Calculated properties

## tetragonal AgLiCs2Cl4 [P4mm, #99]
DFT (PBEsol) results
median energy of the optical transitions: 9.135 eV

## SiSe2 [P-4m2], sheet, 3 layers
r²SCAN+D3(BJ) results
hole mass (harmonic mean over directions): 0.518 m_e

## trigonal AlLaSi2 [P-3m1, #164], (11-20) surface plane, 6.2 Å slab
DFT (PBEsol) results
surface energy: 1.07 J/m2

## monoclinic Ti2TeSe6 [C2/m, #12], atomically thin sheet, 2 layers thick
rVV10 results
calculated band gap: 0.15 eV

## tetragonal Pd2Ca3 [P4/mbm, #127], neutral B interstitial, 30-site supercell
DFT (PBEsol) results
density of states within about 0.4 eV of the Fermi level: 0.488 states/eV per atom

## orthorhombic Cd3MgTe4 [Amm2, #38], Bi-for-Cd substitution (site 1 of 2), doped with 16.7% bismuth
B1WC results
remark: doubtful: the run may have ended in a false, metastable or unconverged electronic or spin state
calculated widest gap near the Fermi level: 0.512 eV
net spin moment of the cell: 0.500 μB
largest spin moment on one atom: 0.171 μB

## trigonal IrLaSbO6 [P312, #149], neutral F interstitial, 27-site supercell
DFT-LDA results
density of states within about 0.4 eV of the Fermi level: 0.483 states/eV per atom
spin polarisation near the Fermi level: -23.76 %
net spin moment of the cell: 3.849 μB
largest spin moment on one atom: 0.737 μB

## tetragonal TaGaO4 [I41md, #109], neutral antisite Ta on the Ga sublattice, pure-element reservoirs, 48-atom supercell
r2SCAN meta-GGA results
formation energy: -1.34 eV

## α-Bi2Rh, (010) surface plane, 6.8 Å slab
HSEsol+SOC results
remark: doubtful: this k-mesh is coarse for a metal
ionization energy: 4.13 eV

## YTi2Co3 [P4/mmm], Sc substituting for Ti, 1 in 8
r2SCAN meta-GGA results
remark: doubtful: the cells may be in different spin or electronic states, so their differences needn't come from the stated change
substitution energy: -2.15 eV

## GaB4P5 [R3m], neutral Ga interstitial, 40-atom cell, from the pure elements
r²SCAN+SOC results
remark: doubtful: it includes the strain energy of another functional's geometry
formation energy: 4.97 eV

## monoclinic MoWSe2Te2 [C2/m, #12]
vdW-DF results
hole mass (harmonic mean over directions): 1.156 m_e

## PdAu3Sn6 [P21/c], (001) surface, 4.8 Å film
HSE06 hybrid DFT results
density of states within about 0.2 eV of the Fermi level: 0.324 states/eV per atom

## monoclinic Zn2Cu4Y3 [C2/m, #12]
DFT (PBEsol) results
elastic Debye temperature: 239.9 K

## Cr3Si-type Nb3Sb, neutral missing Sb atom, 32-atom simulation cell, Sb-rich chemical potentials
PET-OMat-S (machine-learned potential) results
formation energy: 4.39 eV

## tetragonal Cu3Ag2 [P42/m, #84], Cd-for-Cu substitution (next to 6 Ag and 6 Cu), 1 of 18 replaced
SevenNet-0 (machine-learned potential) results
substitution energy: -0.07 eV

## orthorhombic Ag2ClBr [Fmm2, #42], (010) surface plane, 5.9 Å slab
r2SCAN meta-GGA results
electron affinity: 3.84 eV

## hexagonal AlB2N3 [P63/mcm, #193], atomically thin sheet, 5 layers thick
rVV10 results
electron affinity: 2.34 eV

## TiNiSi-type CoMnGe, (010) surface plane, 3.7 Å slab
DFT (PBEsol) results
calculated band gap: 0.00 eV

## SrPd4Si2 [P42/mnm], neutral Pd interstitial, 28-atom cell
r2SCAN meta-GGA results
largest shift of a host atom: 0.542 Å

## trigonal Mn9Si2Ge [P-3m1, #164]
HSE06 hybrid DFT results
remark: doubtful
volume: 16.4 Å³/atom

## triclinic Hg6SSe2Te3 [P1, #1], Sb-for-Te substitution (site 1 of 3), 1 of 9 replaced
r2SCAN meta-GGA results
lattice constant a: 4.437 Å
lattice constant b: 8.933 Å
lattice constant c: 10.08 Å
mean distance from the doped site to its 4 nearest neighbours: 2.715 Å
change in volume per atom: -0.342 %

## tetragonal AgYLaCa [P4mm, #99], (110) surface plane, 7.7 Å slab
HSE06 hybrid DFT results
density of states within about 0.2 eV of the Fermi level: 0.820 states/eV per atom

## monoclinic Pt7CaBa2B2 [C2/m, #12], neutral missing Pt atom (12-fold site), 36-site supercell
r2SCAN meta-GGA results
density of states within about 0.4 eV of the Fermi level: 0.251 states/eV per atom